Crystal; Theory; Remark; Thermochemical threshold energy at 0 K [eV]
gas-phase dissociative electron attachment e⁻ + ZnH(SMe) → ZnH⁻ + SMe; PBE0-D3(BJ)//ωB97X-D3(BJ); not checked against measurements; 2.50
gas-phase reaction e + GaFBr2 → GaBr2 + F⁺ + 2e; B2GP-PLYP-D3(BJ)//ωB97X-D3(BJ); not checked against measurements; 22.47